Simulation summary

r²SCAN run on SnGe₂SeTe₂ [Cm], (010) surface plane, slab thickness = 10.4 Å finished: calculated direct band gap = 0.697 eV
PBE run on Ga₂TeS, sheet (remark: doubtful) finished: E_vac − E_CBM = 4.6 eV
r²SCAN run on Au-Cu-Sn compound Au₅CuSn₆ [C2/m], (100) surface plane, slab thickness = 19.8 Å finished: D(E) averaged from about 0.2 eV below to about 0.2 eV above E_F = 0.370 states/eV per atom
PET-OMat-S (machine-learned potential) run on MoVS2Te2 [P3m1], neutral Te-on-Mo antisite, 24-atom cell, from the pure elements (remark: doubtful: it includes the strain energy of another functional's geometry) finished: formation energy = 4.6 eV
PBE run on TiMo [Cmmm] finished: D(E) averaged from about 0.2 eV below to about 0.2 eV above E_F = 1.075 states/eV per atom, average band velocity magnitude at E_F = 4.943 10⁵ m/s
PBE run on TiSn₂SSe₅ [Cm], sheet, 2-layer finished: D(E) averaged from about 0.2 eV below to about 0.2 eV above E_F = 0.241 states/eV per atom
PBE run on In2Al3P5 [Imm2], (100) surface, 8.0 Å film finished: IP = 5.6 eV
PBEsol run on B20 CoSi [P213], neutral Si vacancy, 32-atom cell, Co-rich finished: formation energy = 1.6 eV